DFT results

DFT (PBEsol) predicts that Pb₄Sn₂S₄TeSe [C2] (remark: doubtful: the cell and its end members may not have kept one structure) has a ΔE_mix vs. Imm2 Pb₂SnS₂Se and Imm2 Pb₂SnS₂Te of 0.724 meV/atom.